crystal	symmetry	case	method	result
PtAuGa2	P-3m1	-	HSE06	K0 116 GPa
WMo5N3	P3m1	neutral N vacancy (site 1 of 3), 36-atom cell	r2SCAN	mean density of states in a window of roughly ±0.4 eV centred on EF 0.600 states/eV per atom